Task: estimate the r2SCAN+U result for CuFe₂(AsO₄)₂(OH)₂ [No. 2] (at 300 K).
Answer: lattice thermal conductivity (a) 4.6 W/(m K), lattice thermal conductivity (b) 6.1 W/(m K) and lattice thermal conductivity (c) 4.9 W/(m K)